| Crystal | Case | Theory | Remark | Isotropic ¹¹⁹Sn hyperfine coupling constant A_iso [MHz] | Axial component b of the tin-119 hyperfine tensor (A∥ = A_iso + 2b) [MHz] |
|---|---|---|---|---|---|
| tetragonal rutile tin(IV) oxide | Mn-on-Sn substitution (MnSn), charge -1, spin 2, about C2h symmetry, nucleus: Sn with 6 O at 2.04 to 2.08 Å, 3.69 Å from the atom with the most spin, mean of 4 alike | hybrid DFT (HSE06) | the isotropic part lacks core polarization | -24.9 | -1.03 |